First-principles data

| compound | symmetry | theory | result |
|---|---|---|---|
| Ti2FeRu4RhB2 | P2/m | DFT (r2SCAN) | bulk resistivity times mean free path along the axis where the product is largest 30.7 ×10⁻¹⁶ Ω m²; spin polarization P of the electric current 1 % |
| LaAuSb | Cm | hybrid DFT (HSE06) | bandgap calculated with spin–orbit coupling (SOC) 0.00 eV |
| RbKMnI4 | P21/m | r2SCAN+U+rVV10 | V_zz(Rb) -1.32 ×10²¹ V/m²; Rb quadrupolar asymmetry parameter η_Q 0.19; Rb quadrupolar coupling constant C_Q (absolute value) 4.28 MHz; highest ν_NQR(Rb) 2.15 MHz; V_zz(K) 0.71 ×10²¹ V/m²; K quadrupolar asymmetry parameter η_Q 0.80 |
| CrRu5Ga4 | P4/mmm | r2SCAN + spin-orbit coupling | anisotropy constant K 0.65 MJ/m³; E_MCA 0.54 meV per magnetic atom |
| Ta4W3 | R-3m | DFT (r2SCAN) | DOS(E_F) 0.83 per eV per atom |
| K4Ta2S11 | P-1 | hybrid DFT (HSE06) | computed bandgap energy 2.61 eV |
| MgZr(BO3)2 | R-3 | hybrid DFT (HSE06) | computed bandgap energy 6.07 eV |
| Mg6In2N | P4/mmm | DFT (r2SCAN) | nearest-neighbour Mg–N distance 2.11 angstrom; nearest-neighbour Mg–In distance 3.03 angstrom |
| Y4ZrSb5 | I4/mmm | r2SCAN+rVV10 | density of states at the Fermi level with spin-orbit coupling 0.26 per eV per atom |
| Cs2AcPu2O7 | I4/mmm | r2SCAN+U | V_zz(Cs) 4.32 ×10²¹ V/m²; Cs quadrupolar asymmetry parameter η_Q 0.01; Cs quadrupolar coupling constant C_Q (absolute value) 0.358 MHz; highest ν_NQR(Cs) 0.077 MHz; V_zz(Ac) 6.75 ×10²¹ V/m²; Ac quadrupolar asymmetry parameter η_Q 0.70 |
| Cs4CdGe2O7 | P-1 | DFT (r2SCAN) | nearest-neighbour Ge–O distance 1.72 angstrom; nearest-neighbour Cd–O distance 2.22 angstrom; nearest-neighbour Cs–O distance 2.97 angstrom |
| Y3TiAl8 | R3m | DFT (r2SCAN) | total magnetic moment per atom 0.00 Bohr magnetons per atom |
| Hf7Co2Sn2 | Imm2 | DFT (r2SCAN) | ε_2^inter(0.5 eV) 49; ε_2^inter(0.75 eV) 35; ε_2^inter(1 eV) 28; ε_2^inter(1.25 eV) 24; ε_2^inter(1.5 eV) 24; ε_2^inter(2 eV) 19 |
| Ir2Si | Fm-3m | DFT (r2SCAN) | real part of the dielectric constant at a wavelength of 633 nm -12; ε_2 at 633 nm 8.2 |
| C22H24Cl2Cu2F2N4O12 | P-1 | r2SCAN+rVV10 | n(C 2p) per atom summed over filled states 2.6; band center ε_2p − E_VBM of occupied C states -5.79 eV; n(O 2p) per atom summed over filled states 4.7; band center ε_2p − E_VBM of occupied O states -4.34 eV; n(Cl 3p) per atom summed over filled states 1.4; band center ε_3p − E_VBM of occupied Cl states -8.59 eV |
| C7H7ClN2 | Cc | r2SCAN+rVV10 | elastic stiffness constant C46 -5.2 GPa |